DFT results

a-Hf-Al-O (cation ratio Hf:Al = 85:15) by r2SCAN+rVV10 (remark: a learned potential made the glass; this method failed its lab check; its conductivities tend to be low) → Allen-Feldman thermal conductivity (600 K) 0.994 W/(m K)